Computed values

bare, unpassivated amorphous Al2O3, surface Al atom (bonded to 3 O, and to C of the adsorbate; 0.3 Å below the adsorbate-free surface's top heavy atom) beside intact adsorbed CO, coverage 0.90 per nm² | HSE06 ΔSCF on r²SCAN+rVV10 geometries (remark: one small patch, and a learned potential made the glass; its calibration, in a metal, may not carry over) | binding energy Eb of the aluminum 2p3/2 level with respect to the vacuum level of the surface without adsorbates (calibrated to one measured line): 79.75 eV